Computed values

Within r2SCAN, Sr3Mg2Zn4 (space group C2/m) is found to have a 11 component of the elastic stiffness tensor in Voigt notation of 38.6 GPa, a 12 component of the elastic stiffness tensor in Voigt notation of 36.0 GPa, a 13 component of the elastic stiffness tensor in Voigt notation of 19.1 GPa, a 22 component of the elastic stiffness tensor in Voigt notation of 44.8 GPa, a 23 component of the elastic stiffness tensor in Voigt notation of 28.8 GPa and a 33 component of the elastic stiffness tensor in Voigt notation of 41.2 GPa.